DFT results

hydrogen outdiffusion at the iridium (111) surface, the most weakly bound atom of an adsorbed layer of 10.3 H atoms/nm² (6 per cell), with the others left on the surface, from its most stable site up to 2.15 Å deep to that on the surface, no tunneling | r2SCAN+rVV10 + harmonic transition-state theory on rescaled rev-vdW-DF2 geometries and vibrations (remark: not checked against measurements; metastable, as a structure with another adatom moved lies lower; a lower route may have been missed; the saddle leads to a state with another adatom moved) | log10 of the rate constant in s⁻¹ (200 °C): 12.6 | log10 of the rate constant in s⁻¹ (300 °C): 12.7 | log10 of the rate constant in s⁻¹ (400 °C): 12.8